Computed values

zinc indium gallium oxide (ZnInGaO4) (space group R3m, rhombohedral), Er-on-In substitution by r2SCAN → Bader charge of the Er atom in charge state 0 2.21 e
HfO2 (hafnium oxide) (space group P4_2/nmc, tetragonal), point defect Er_Hf by r2SCAN → Bader charge of the Er atom in charge state -1 2.22 e
CuAu-ordered Ga0.5Al0.5As (space group P-4m2, tetragonal), point defect Er_Ga, atomically ordered alloy by r2SCAN → Bader charge of the Er atom in charge state 0 1.71 e
corundum (alumina), point defect Er_Al by r2SCAN → Bader charge of the Er atom in charge state 0 2.14 e